DFT results

At the GGA-PBEsol level, Zr8N5 (P-4m2) shows an electronic density of states near the Fermi level (within about 0.4 eV) of 0.488 states/eV per atom. At the GGA-PBEsol level, SeMoO<sub>6</sub> (#191) (remark: doubtful) shows an electronic density of states near the Fermi level (within about 0.4 eV) of 0.227 states/eV per atom. According to WC, VNb<sub>5</sub>N<sub>6</sub> (#187) ((11-20) biaxial strain, ε<sub>∥</sub> = +2%, ε<sub>⊥</sub> = 0) has an electronic density of states near the Fermi level (within about 0.4 eV) of 0.287 states/eV per atom. According to r²SCAN, SnSi<sub>2</sub> (#12) (at the lattice parameters of GeSi<sub>2</sub>) has an electronic density of states near the Fermi level (within about 0.4 eV) of 0.101 states/eV per atom. At the SCAN level, ordered Sn<sub>0.5</sub>Si<sub>0.25</sub>Ge<sub>0.25</sub>Te<sub>2</sub> (#44) shows an electronic density of states near the Fermi level (within about 0.4 eV) of 0.501 states/eV per atom. At the GGA-PBE level, Hf<sub>3</sub>Ta<sub>2</sub>NbC<sub>6</sub> (#12) (under biaxial strain of +1% in the (001) plane) shows an electronic density of states near the Fermi level (within about 0.4 eV) of 0.289 states/eV per atom, a total energy per atom referenced to zero strain of 4.094 meV per atom and a mean biaxial stress (tension positive) of 5.573 GPa. At the r2SCAN+rVV10 level, δ′-niobium mononitride shows an electronic density of states near the Fermi level (within about 0.4 eV) of 0.296 states/eV per atom. At the GGA-PBEsol level, AlGaNAs (#1) shows an electronic density of states near the Fermi level (within about 0.4 eV) of 0.158 states/eV per atom and a ΔE relative to the Cm ordered structure (67% unlike pairs) of -0.986 meV per atom. According to optB86b-vdW, Fe<sub>3</sub>CoPd<sub>3</sub>Ni<sub>5</sub> (#25) has an electronic density of states near the Fermi level (within about 0.4 eV) of 0.891 states/eV per atom, a DOS spin polarization near E<sub>F</sub> of -61.08 % and a highest spin magnetic moment among all atomic sites of 2.975 μ_B. At the LDA+SOC level, Lu<sub>2</sub>Bi<sub>2</sub>AsCl (#156) (under 3 GPa pressure) shows an electronic density of states near the Fermi level (within about 0.4 eV) of 0.656 states/eV per atom. At the RPBE level, Mg<sub>10</sub>AlAs (#38) (+2.4% uniaxial strain parallel to [010]) shows an electronic density of states near the Fermi level (within about 0.4 eV) of 0.385 states/eV per atom. According to r²SCAN, NiPtAg2Cu4 (P4/mmm) (+2.4% biaxial strain in the (001) plane) has an electronic density of states near the Fermi level (within about 0.4 eV) of 0.428 states/eV per atom. At the r2SCAN+D3(BJ) level, monoclinic Mo3ReS4Te4 (Pm, no. 6) shows an electronic density of states near the Fermi level (within about 0.4 eV) of 0.304 states/eV per atom. At the rev-vdW-DF2 level, SnCdO<sub>2</sub> (#99) (at the lattice parameters of SnZnO<sub>2</sub>) shows an electronic density of states near the Fermi level (within about 0.4 eV) of 0.309 states/eV per atom. At the DFT-LDA level, cobalt (#225) (spin-restricted) shows an electronic density of states near the Fermi level (within about 0.4 eV) of 2.147 states/eV per atom. At the GGA-PBEsol level, NbMoSe2S2 (P3m1) (P3m1 order with 40% unlike pairs) shows an electronic density of states near the Fermi level (within about 0.4 eV) of 0.378 states/eV per atom. According to GGA-PBEsol, Ta<sub>2</sub>NbN<sub>3</sub> (#44) (-1.5% uniaxial strain parallel to [010]) has an electronic density of states near the Fermi level (within about 0.4 eV) of 0.091 states/eV per atom, a total energy per atom referenced to zero strain of 6.185 meV per atom and a stress along the uniaxial loading direction (positive for tension) of -12.25 GPa. At the DFT-LDA level, ordered CoGe<sub>0.25</sub>Si<sub>0.75</sub> (#4) shows an electronic density of states near the Fermi level (within about 0.4 eV) of 0.626 states/eV per atom. According to PBE+D3(BJ), ordered TaW<sub>0.5</sub>Mo<sub>0.5</sub>S<sub>4</sub> (#8) ((001) biaxial strain, ε<sub>∥</sub> = +2.4%, ε<sub>⊥</sub> = 0) has an electronic density of states near the Fermi level (within about 0.4 eV) of 0.408 states/eV per atom, a total energy per atom referenced to zero strain of 8.896 meV per atom and a mean biaxial stress (tension positive) of 3.132 GPa. According to GGA-PBE, ordered Ta<sub>0.75</sub>Nb<sub>0.25</sub>Co<sub>2</sub> (#160) (ferromagnetic (11-20) planes stacked antiferromagnetically) has an electronic density of states near the Fermi level (within about 0.4 eV) of 1.498 states/eV per atom, a highest spin magnetic moment among all atomic sites of 0.001 μ_B and an energy relative to the ferromagnetically initialized state of 3.46 meV per Co atom. According to GGA-PBE, CrN (I4/mmm) (+2.4% biaxial strain in the (001) plane, other dimensions held) (remark: doubtful) has an electronic density of states near the Fermi level (within about 0.4 eV) of 0.465 states/eV per atom. At the GGA-PBE level, Ta3Ti2V2C7 (R-3m) shows an electronic density of states near the Fermi level (within about 0.4 eV) of 0.352 states/eV per atom. At the GGA-PBE level, Sb<sub>10</sub>Te<sub>3</sub> (#166) (under biaxial strain of -3% in the (0001) plane) shows an electronic density of states near the Fermi level (within about 0.4 eV) of 0.237 states/eV per atom. At the GGA-PBEsol level, TiHfCN (#6) (-0.8% uniaxial strain parallel to [001]) shows an electronic density of states near the Fermi level (within about 0.4 eV) of 0.293 states/eV per atom, a total energy per atom referenced to zero strain of 1.157 meV per atom and a stress along the uniaxial loading direction (positive for tension) of -4.058 GPa.